Within r²SCAN+rVV10, a Ta atom (in Cl4Ta; bonded to 4 Cl, and to 2 O of the surface) of the adsorbed product of the step O-H* + TaCl5 → O-TaCl4* + HCl on hydroxylated monoclinic ZrO2 (-111) facet with 4.5 μ-OH groups per nm² (at a coverage of 0.75/nm²) (remark: the product may have lower forms) is found to have a distance from Ta to its nearest bonded Cl neighbour of 2.33 Å, a longest Ta–Cl bond length of 2.63 Å, a min. Ta-O bond length (to surface) of 1.80 Å, a largest Ta(adsorbate)–O(surface) bond distance of 2.00 Å and a height above the topmost non-hydrogen atom of the adsorbate-free surface of 1.1 Å.